DFT (PBEsol) run on Mg2SnGeS6 (space group R3, rhombohedral) finished: formation energy = -0.75 eV atom⁻¹
HSE06 hybrid DFT run on BaSbAs (space group P3m1, trigonal) (remark: doubtful: it includes the strain energy of another functional's geometry) finished: formation energy = -0.77 eV atom⁻¹
optB88-vdW run on Hf-Ta-Ir compound Hf2TaIr (space group P4/mmm, tetragonal) (remark: doubtful: it includes the strain energy of another functional's geometry) finished: formation energy = -0.50 eV atom⁻¹
r2SCAN meta-GGA run on InAsS (space group P21/m, monoclinic) finished: formation energy = -0.46 eV atom⁻¹